(311)-oriented L12 Pt3Cr surface in Pm-3m, No. 221, film 7.0 angstroms in thickness by HISS → calculated E_g 0.00 eV
NbTa4Te4 in I4/m, No. 87 by DFT-LDA → calculated E_g 0.00 eV
Mo2SSe2Te in Cm, No. 8, two-dimensional crystal, thickness 1 layer by rVV10 → calculated E_g 1.28 eV
ordered MoSe1.75S0.25 in R3m, No. 160, two-dimensional crystal, 2-layer slab by rev-vdW-DF2 → calculated E_g 1.20 eV
(110)-oriented CuAuLa2 surface in Pmn2_1, No. 31, film 7.9 angstroms in thickness by HSE06 hybrid DFT → calculated E_g 0.00 eV
CaZnIn in P-62m, (10-10) surface, 18.8 Å film by HSE06 hybrid DFT → calculated E_g 0.00 eV
(100)-oriented Fe2GdB2 surface in I4/mmm, No. 139, film 5.4 angstroms in thickness by HSE06 hybrid DFT → calculated E_g 0.00 eV
PtCuCaGe2 in I-4m2, No. 119 by r2SCAN+SOC → calculated E_g 0.00 eV